Calculated properties

The initial uptake of MoCl5 after the inhibitor pyridine (100 Pa; a layer with a one-molecule gap in each cell wherever it stays) on bare TiN(100) surface versus an amorphous SiO2 surface with 4.1 OH per nm² (precursor at 10 Pa) was studied in transition-state theory on optB88-vdW//r²SCAN+rVV10 (no better than guessing on published processes) (remark: r2SCAN+rVV10 missed its lab check on sticking probabilities; first steps on ideal surfaces, not a film's selectivity; one patch of a glass that a learned potential made; the slab has a lower form; this approach missed its lab check on selectivity; uptake on SiO2 may be too low; uptake on TiN(100) may be too high), where its log10 of the uptake rate ratio, TiN(100) versus SiO2, 250 °C equals 0.0 and its log10 of the uptake rate ratio, TiN(100) versus SiO2, 400 °C equals 0.4.